orthorhombic ordered ZrPtSi1.5Ge0.5 [Pmm2] | MACE-MPA-0 (machine-learned potential) (remark: doubtful: the cell and its end members may not have kept one structure) | energy relative to the composition-weighted average of ZrPtSi2 and ZrPtGe2 in their Pmma forms 11.57 meV per atom